Formula & Space group & observed & Method & Remark & ΔE$_{f}$ [eV per atom] \\
\hline
cubic IrS$_{2}$ & Pa$\bar{3}$ & IrS2 (Pnma): formation enthalpy -133.1 kJ/mol, or -0.4598 eV/atom (298.15 K) & HSE06 & doubtful: it includes the strain energy of another functional's geometry & -0.38 \\
orthorhombic Al$_{2}$Cu$_{12}$LiMg & Imm2 & - & PET-OMAD-S (machine-learned potential) & - & -0.12 \\
Ba2La6Te3S5 & Imm2 & - & SevenNet-l3i5 (machine-learned potential) & - & -1.83 \\
SrCaAl4Po8 & P422 & - & r2SCAN+rVV10 & - & -0.65 \\
Al4S4TeSe & Cm & - & rev-vdW-DF2 & - & -0.97 \\
AuInBi & R-3m & - & PBEsol & - & -0.14 \\
LiMgH3 & R-3 & - & HSE06 & - & -0.30 \\
RbLiSnF6 & P312 & - & r2SCAN+SOC & doubtful: it includes the strain energy of another functional's geometry & -2.97 \\
tetragonal CdMgSSe & P4/mmm & - & PBEsol & - & -0.91 \\
monoclinic C$_{4}$HfNbTi$_{2}$ & Cm & - & HSE06 & doubtful: it includes the strain energy of another functional's geometry & -0.95 \\
Co2SiGe3 & Pn-3m & - & SOGGA11 & - & -0.26 \\
monoclinic AuCa$_{4}$Pt & C2/c & - & r²SCAN & - & -0.71 \\
tetragonal Ge$_{4}$Ni$_{2}$TiV & I4/mmm & - & MACE-MPA-0 (machine-learned potential) & - & -0.27 \\
trigonal Mo$_{2}$Ti & P$\bar{3}$m1 & - & LDA & doubtful: it includes the strain energy of another functional's geometry & -0.13 \\
BaSr2CrF8 & P-1 & - & HSE06 & - & -3.71 \\
Pd2Zn3Al2 & C2/m & - & PET-OMat-S (machine-learned potential) & - & -0.47 \\